DFT results

CH3CH(CH2)NC(CH3)NCH(CH3)CH3 on Co(0001) was studied in rev-vdW-DF2, where its minimum bond length from adsorbed-species carbon to surface cobalt equals 2.07 Å, its minimum bond length from adsorbed-species nitrogen to surface cobalt equals 1.97 Å, its carbon–hydrogen bond length in the adsorbate equals 1.14 Å, its d_max(C-C) within the adsorbate equals 1.54 Å and its longest C–N bond in the adsorbed species equals 1.51 Å.